DFT results

DFT (PBEsol) run on GaGe3Ni4Sc2 in P-4m2 finished: N(E) within ~0.4 eV of EF = 0.614 states/eV per atom